{"formula": "Sc4Pt2AgZn", "sg": "R-3m", "xc": "optPBE-vdW", "density of states within about 0.2 eV of the Fermi energy [states/eV per atom]": 0.681}
{"formula": "A15 Fe", "sg": "Pm-3n", "xc": "BEEF-vdW", "density of states within about 0.2 eV of the Fermi energy [states/eV per atom]": 1.048, "spin polarization near the Fermi level [%]": -30.36, "maximum atom-resolved spin moment [μB]": 2.474, "experiment": "Fe (γ (fcc), Fm-3m): ordered moment = 0.7 μB (for Fe, approximate, metastable γ-Fe at low temperature)"}
{"formula": "Ta5Sb4", "sg": "No. 87", "xc": "HSE06", "density of states within about 0.2 eV of the Fermi energy [states/eV per atom]": 0.337}
{"formula": "Y2PtAg", "sg": "P4/mmm", "case": "(110) surface, 7.4 Å film", "xc": "HSE06", "remark": "doubtful", "density of states within about 0.2 eV of the Fermi energy [states/eV per atom]": 0.557}
{"formula": "PtZnIn", "sg": "No. 216", "case": "(110) surface plane, 8.7 Å film", "xc": "HSE12s+SOC", "remark": "doubtful: the k-mesh, or the interpolation on it, may be too coarse", "density of states within about 0.2 eV of the Fermi energy [states/eV per atom]": 0.400}
{"formula": "Ir3InAl2", "sg": "No. 123", "xc": "WC", "density of states within about 0.2 eV of the Fermi energy [states/eV per atom]": 0.288}
{"formula": "RuAl12", "sg": "No. 204", "case": "(001) surface plane, 7.5 Å film", "xc": "r2SCAN+rVV10", "density of states within about 0.2 eV of the Fermi energy [states/eV per atom]": 0.378}
{"formula": "Rh5Ge3", "sg": "Pbam", "case": "(100) surface, 13.5 Å film", "xc": "optPBE-vdW", "density of states within about 0.2 eV of the Fermi energy [states/eV per atom]": 0.664}
{"formula": "Rh5Sn", "sg": "No. 65", "case": "(010) surface plane, 11.6 Å film", "xc": "N12", "density of states within about 0.2 eV of the Fermi energy [states/eV per atom]": 1.353}
{"formula": "FeCo4", "sg": "No. 166", "case": "(0001) surface plane, 12.0 Å film", "xc": "r2SCAN", "density of states within about 0.2 eV of the Fermi energy [states/eV per atom]": 0.733, "spin polarization near the Fermi level [%]": -56.84, "maximum atom-resolved spin moment [μB]": 2.872}
{"formula": "CaPtP", "sg": "No. 187", "xc": "optB86b-vdW", "density of states within about 0.2 eV of the Fermi energy [states/eV per atom]": 0.401, "average Fermi velocity [10⁵ m/s]": 6.888}
{"formula": "LaAuAgGe2", "sg": "No. 119", "xc": "r2SCAN+SOC", "density of states within about 0.2 eV of the Fermi energy [states/eV per atom]": 0.262}
{"formula": "Mn3Co", "case": "(0001)-cut slab, about 8 Å thick, with Ru for the outermost Co", "xc": "v2-sregTM", "density of states within about 0.2 eV of the Fermi energy [states/eV per atom]": 1.010}
{"formula": "NbMo3", "sg": "R-3m", "xc": "PBEsol", "density of states within about 0.2 eV of the Fermi energy [states/eV per atom]": 0.503, "average Fermi velocity [10⁵ m/s]": 7.363}
{"formula": "LaPtBN", "sg": "No. 129", "case": "(100) surface plane, 5.7 Å film", "xc": "PBEsol", "remark": "doubtful", "density of states within about 0.2 eV of the Fermi energy [states/eV per atom]": 0.408}
{"formula": "Fe2Pd8Sb", "sg": "No. 12", "case": "(100) surface plane, 6.7 Å film", "xc": "r2SCAN", "density of states within about 0.2 eV of the Fermi energy [states/eV per atom]": 0.578, "maximum atom-resolved spin moment [μB]": 3.598}
{"formula": "Ta2Nb", "sg": "No. 164", "xc": "r2SCAN", "density of states within about 0.2 eV of the Fermi energy [states/eV per atom]": 1.226, "average Fermi velocity [10⁵ m/s]": 4.039}
{"formula": "Mo4Rh5Zn", "sg": "No. 123", "case": "(101) surface plane, 5.4 Å film", "xc": "HSE06", "density of states within about 0.2 eV of the Fermi energy [states/eV per atom]": 0.602}
{"formula": "TaNi2P2", "case": "(11-20)-cut slab, about 15 Å thick (on the ordered crystal's own axes), with Pt for the outermost Ni", "xc": "LDA", "density of states within about 0.2 eV of the Fermi energy [states/eV per atom]": 0.562}
{"formula": "Y3PtAl3Si2", "sg": "P-62m", "xc": "MS-B86bl", "density of states within about 0.2 eV of the Fermi energy [states/eV per atom]": 0.372}
{"formula": "Ca2LaAu2", "case": "(101) film, about 8 Å thick (on the ordered crystal's own axes), with Ba for the outermost Ca", "xc": "rMS-RPBEl", "density of states within about 0.2 eV of the Fermi energy [states/eV per atom]": 0.873}
{"formula": "Ag5Al", "sg": "No. 65", "case": "(010) surface plane, 12.1 Å film", "xc": "HSE06", "remark": "doubtful", "density of states within about 0.2 eV of the Fermi energy [states/eV per atom]": 0.247}
{"formula": "Hf2Zr3C2N3", "sg": "No. 139", "xc": "HSE12s", "density of states within about 0.2 eV of the Fermi energy [states/eV per atom]": 0.206}
{"formula": "RhPt2B", "sg": "No. 59", "case": "(100) surface plane, 5.6 Å film", "xc": "r2SCAN", "remark": "doubtful: the cells may differ in a second way, such as a distortion that only some of them made, so their differences needn't come from the stated change", "density of states within about 0.2 eV of the Fermi energy [states/eV per atom]": 0.758}